DFT results

At the BLYP level, Se incorporated on the Br sublattice (2-fold site) in orthorhombic TlPbBr₃ in Cmcm, #63 (site fraction 1/18) (remark: doubtful: it includes the strain energy of another functional's geometry) shows a substitution energy of 2.0 eV.
At the LDA level, Ge substituting for Sn in Ca2SnO4 in Pbam (1 in 8) (remark: doubtful: it includes the strain energy of another functional's geometry) shows a substitution energy of 0.0 eV.
According to SOGGA, Sc substituting for Pd in Pd3In in Pm-3m (1 in 24) (remark: doubtful: it includes the strain energy of another functional's geometry) has a substitution energy of -2.1 eV.
According to vdW-DF3-opt2, Pb substituting for Cu in stannite Cu2CdSnSe4 in I-42m (1 in 8) has a substitution energy of 0.7 eV.
According to WC, Pb substituting for Mo (6-fold site) in WMo9Ge6 in C2 (1 in 18) (remark: doubtful: it includes the strain energy of another functional's geometry) has a substitution energy of 4.4 eV.
At the PBEsol level, C incorporated on the N sublattice (next to 4 Hf, 1 Nb and 1 W) in tetragonal HfNb₂WN₂ in P4mm, #99 (site fraction 1/8) shows a substitution energy of 1.8 eV.
According to PBEsol, Zn substituting for Ga in Sc4PdAu2Ga in R-3m (1 in 4) has a substitution energy of 0.5 eV.
According to BEEF-vdW, Zn incorporated on the Nb sublattice (12-fold site) in tetragonal Nb₃B₂ in P4/mbm, #127 (site fraction 1/18) (remark: doubtful: it includes the strain energy of another functional's geometry) has a substitution energy of 1.1 eV.
At the PET-OMat-S (machine-learned potential) level, vanadium incorporated on the Cu sublattice in stannite-type Cu₂ZnGeSe₄ (site fraction 1/8) shows a substitution energy of 0.6 eV.
At the GAM level, Si substituting for Ga in SC16 GaAs in Pa-3 (1 in 32) (remark: doubtful: it includes the strain energy of another functional's geometry) shows a substitution energy of 0.7 eV.
At the MS-PBEl level, Ir substituting for Co in Ti4Co in I4/m (1 in 5) (remark: doubtful: it includes the strain energy of another functional's geometry) shows a substitution energy of -1.5 eV.
At the SevenNet-0 (machine-learned potential) level, Cd incorporated on the Ni sublattice in cubic V₃Ni in Pm3̄n, #223 (site fraction 1/8) shows a substitution energy of 2.4 eV.
At the PBEsol level, Ta substituting for Ti (site 1 of 3) in Ti5Rh3 in P4/mmm (1 in 20) shows a substitution energy of 1.0 eV.
At the LDA level, Pt incorporated on the Au sublattice in tetragonal Zr₂AuAg in I4/mmm, #139 (site fraction 1/8) (remark: doubtful: it includes the strain energy of another functional's geometry) shows a substitution energy of -0.7 eV.
At the r2SCAN+SOC level, Se substituting for Bi in Sc2SbBi in Pbcm (1 in 8) (remark: doubtful: it includes the strain energy of another functional's geometry) shows a substitution energy of -1.8 eV.
At the GAM level, Hg incorporated on the In sublattice in tetragonal ZnInAlTe₄ in I4̄, #82 (site fraction 1/5) (remark: doubtful: it includes the strain energy of another functional's geometry) shows a substitution energy of 1.4 eV.
According to r2SCAN, Hf substituting for Zr (3-fold site) in Zr3GeN2 in P63/mmc (1 in 18) has a substitution energy of 0.2 eV.
According to PBEsol, Ga incorporated on the Ge sublattice in trigonal Y₃Al₄Ge₂ in P31m, #157 (site fraction 1/6) has a substitution energy of 0.3 eV.
At the PBEsol level, H substituting for O in LiNbO3-type MgTiO3 in R3c (1 in 24) shows a substitution energy of 5.0 eV.
At the r2SCAN+rVV10 level, H incorporated on the O sublattice (3-fold site) in monoclinic YSeO₃F in P2₁/c, #14 (site fraction 1/12) shows a substitution energy of 4.6 eV.
At the PET-OMat-S (machine-learned potential) level, Sn incorporated on the Nb sublattice in WC-type NbN (site fraction 1/18) shows a substitution energy of 4.9 eV.
At the PBEsol+D3(BJ) level, Na incorporated on the Mg sublattice in monoclinic MgAuBiTe₃ in P2₁/m, #11 (site fraction 1/4) (remark: doubtful: it includes the strain energy of another functional's geometry) shows a substitution energy of 0.1 eV.
According to WC, Hg incorporated on the Au sublattice in tetragonal RhPt₆Au in P4/mmm, #123 (site fraction 1/4) (remark: doubtful: it includes the strain energy of another functional's geometry) has a substitution energy of -1.0 eV.
At the HSE06 level, Si incorporated on the N sublattice in rhombohedral CuNO₃ in R3̄c, #167 (site fraction 1/8) (remark: doubtful: it includes the strain energy of another functional's geometry) shows a substitution energy of -6.0 eV.